## tetragonal CuN3 (copper(I) azide) (I4_1/amd, #141)
HSE06 results
computed energy band gap: 1.98 eV
observed: CuN3 (I41/a): band gap = 4.17 eV